Computed values

Formula, Space group, Method, Remark, net spin moment [μ_B/atom]
ZnMn2C, P4/nmm, r²SCAN, -, 0.00
MoY2N3, C2/m, r²SCAN, -, 0.00
CdCs6Ge8, Fmm2, HSE, -, 0.00
AlIn2N2, P42/mmc, r²SCAN, -, 0.00
RhSbTeO6, Cc, r²SCAN+rVV10, -, 0.00
In3Cu5, Pmm2, r²SCAN, -, 0.00
MnWO4(SeO3), P21/c, HSE06+D3, the magnetic order is undecided, 0.30
Rh2Mn2MgP4, Cmcm, r²SCAN+rVV10, the magnetic order is undecided, 0.48